{"formula": "SnCs₂I₆", "sg": "Fm3̄m", "case": "Cl_I center, 1 in 24", "xc": "PBE0@PBE", "calculated maximum bandgap in the neighbourhood of the Fermi energy [eV]": 2.321, "calculated energy of the lowest unoccupied state relative to the highest occupied state [eV]": 1.730}
{"formula": "ZnSiN₂", "sg": "P3m1", "xc": "DFT-HSE06", "calculated maximum bandgap in the neighbourhood of the Fermi energy [eV]": 1.901, "calculated energy of the lowest unoccupied state relative to the highest occupied state [eV]": 1.901}
{"formula": "spinel ZnGa2O4", "sg": "Fd-3m", "xc": "PBEsol+U+D3", "calculated maximum bandgap in the neighbourhood of the Fermi energy [eV]": 2.569, "calculated energy of the lowest unoccupied state relative to the highest occupied state [eV]": 2.569}
{"formula": "SiGe", "sg": "P-6m2", "case": "Bi substituting for Ge, under +0.8% of biaxial strain in the (0001) plane, 1 in 18", "xc": "DFT-r2SCAN", "calculated maximum bandgap in the neighbourhood of the Fermi energy [eV]": 0.245, "calculated energy of the lowest unoccupied state relative to the highest occupied state [eV]": 0.000, "expt.": "Si0.5Ge0.5 (alloy, amorphous): optical gap = 1.43 eV (film, hydrogenated a-Si,Ge:H, about 50 at.% Ge, magnetron sputtered, Tauc plot)"}